Simulation summary

ZrTi5Ga2O2 [No. 38] by MACE-MPA-0 (machine-learned potential) → arithmetic mean of the Voigt and Reuss shear moduli 74.67 GPa, Hill Young's modulus EH 193.8 GPa, Poisson's ratio from the Hill-averaged bulk and shear moduli 0.298, longitudinal wave speed cL in a polycrystal 6.643 km s⁻¹, transverse acoustic velocity vT in polycrystalline form 3.565 km s⁻¹, Debye temperature ΘD from the average sound velocity 489.6 K
Ba2TaSnO6 [P4/mmm] by SevenNet-l3i5 (machine-learned potential) → arithmetic mean of the Voigt and Reuss shear moduli 77.72 GPa, Hill Young's modulus EH 186.1 GPa, stiffness matrix element C11 251.8 GPa, stiffness matrix element C12 53.51 GPa, stiffness matrix element C13 38.45 GPa, stiffness matrix element C33 174.4 GPa
Fe2CrCSn [P4/mmm] by PET-OMat-S (machine-learned potential) → arithmetic mean of the Voigt and Reuss shear moduli 88.91 GPa, Hill Young's modulus EH 217.4 GPa, stiffness matrix element C11 260.7 GPa, stiffness matrix element C12 20.45 GPa, stiffness matrix element C13 73.58 GPa, stiffness matrix element C33 347.0 GPa
Eu4MgIn3 [No. 166] by PET-OMat-S (machine-learned potential) → arithmetic mean of the Voigt and Reuss shear moduli 15.54 GPa, Hill Young's modulus EH 39.89 GPa, stiffness matrix element C11 63.50 GPa, stiffness matrix element C12 18.59 GPa, stiffness matrix element C13 9.67 GPa, stiffness matrix element C33 73.48 GPa
LaTlS2 [No. 166], on the lattice of LaTlSe2 by MACE-MPA-0 (machine-learned potential) → arithmetic mean of the Voigt and Reuss shear moduli 14.26 GPa, Hill Young's modulus EH 36.08 GPa, stiffness matrix element C11 59.23 GPa, stiffness matrix element C12 15.23 GPa, stiffness matrix element C13 11.94 GPa, stiffness matrix element C33 39.07 GPa
CoNiAl4O8 [No. 216] by MACE-MPA-0 (machine-learned potential) (remark: not the ground state) → arithmetic mean of the Voigt and Reuss shear moduli 74.13 GPa, Hill Young's modulus EH 196.7 GPa, stiffness matrix element C11 245.7 GPa, stiffness matrix element C12 160.3 GPa, stiffness matrix element C44 107.2 GPa, Poisson's ratio from the Hill-averaged bulk and shear moduli 0.326
In2MoO6 [I-42m] by r2SCAN → arithmetic mean of the Voigt and Reuss shear moduli 49.53 GPa, Hill Young's modulus EH 134.1 GPa, stiffness matrix element C11 189.8 GPa, stiffness matrix element C12 145.7 GPa, stiffness matrix element C13 113.5 GPa
SnSi5 [C222] by GFN1-xTB (tight binding) → arithmetic mean of the Voigt and Reuss shear moduli 36.33 GPa, Hill Young's modulus EH 94.73 GPa, Poisson's ratio from the Hill-averaged bulk and shear moduli 0.304, empirical-model Hv 5.486 GPa, longitudinal wave speed cL in a polycrystal 6.466 km s⁻¹, transverse acoustic velocity vT in polycrystalline form 3.433 km s⁻¹
In8P7Sb [No. 115], on the lattice of In8As7Sb by GFN1-xTB (tight binding) → arithmetic mean of the Voigt and Reuss shear moduli 22.61 GPa, Hill Young's modulus EH 58.75 GPa, stiffness matrix element C11 82.47 GPa, stiffness matrix element C12 25.01 GPa, stiffness matrix element C13 38.48 GPa, stiffness matrix element C33 70.21 GPa
YbCl2 (ytterbium(II) chloride) [No. 58], on the lattice of YbBr2 by MACE-MPA-0 (machine-learned potential) (remark: doubtful) → arithmetic mean of the Voigt and Reuss shear moduli 13.71 GPa, Hill Young's modulus EH 28.75 GPa, Poisson's ratio from the Hill-averaged bulk and shear moduli 0.048, longitudinal wave speed cL in a polycrystal 2.681 km s⁻¹, transverse acoustic velocity vT in polycrystalline form 1.847 km s⁻¹, Debye temperature ΘD from the average sound velocity 185.5 K
MgPt4Ag [F-43m] by PBEsol → arithmetic mean of the Voigt and Reuss shear moduli 70.95 GPa, Hill Young's modulus EH 188.8 GPa, stiffness matrix element C11 251.0 GPa, stiffness matrix element C12 153.7 GPa, stiffness matrix element C44 91.34 GPa, Poisson's ratio from the Hill-averaged bulk and shear moduli 0.331
ZnPd2In [P4/mmm] by PET-OMat-S (machine-learned potential) → arithmetic mean of the Voigt and Reuss shear moduli 26.61 GPa, Hill Young's modulus EH 74.45 GPa, energy difference ΔE with respect to the Fm-3m phase -1.04 meV per atom, Poisson's ratio from the Hill-averaged bulk and shear moduli 0.399
SrPt3B [No. 99] by PET-OMat-S (machine-learned potential) → arithmetic mean of the Voigt and Reuss shear moduli 46.78 GPa, Hill Young's modulus EH 126.7 GPa, stiffness matrix element C11 196.6 GPa, stiffness matrix element C12 128.3 GPa, stiffness matrix element C13 112.1 GPa, stiffness matrix element C33 203.1 GPa
Pt2PbSn [No. 43] by MACE-MPA-0 (machine-learned potential) → arithmetic mean of the Voigt and Reuss shear moduli 31.76 GPa, Hill Young's modulus EH 86.24 GPa, Poisson's ratio from the Hill-averaged bulk and shear moduli 0.358, longitudinal wave speed cL in a polycrystal 3.251 km s⁻¹, transverse acoustic velocity vT in polycrystalline form 1.530 km s⁻¹, Debye temperature ΘD from the average sound velocity 183.2 K
RbTlSc2S4 [No. 187] by r2SCAN → arithmetic mean of the Voigt and Reuss shear moduli 31.73 GPa, Hill Young's modulus EH 79.58 GPa, stiffness matrix element C11 97.45 GPa, stiffness matrix element C12 32.71 GPa, stiffness matrix element C13 29.86 GPa
Hf2RePt [No. 123] by r2SCAN (remark: doubtful: differences from other cells or methods may come from unequal k-meshes, smearings or other settings) → arithmetic mean of the Voigt and Reuss shear moduli 85.23 GPa, Hill Young's modulus EH 224.8 GPa, stiffness matrix element C11 338.5 GPa, stiffness matrix element C12 151.5 GPa, stiffness matrix element C13 139.8 GPa, stiffness matrix element C33 322.9 GPa